When Mg2CaP2O8 (#147) is calculated with PET-MAD-S 1.6 (machine-learned potential), the volume is 13.4 Å³/atom.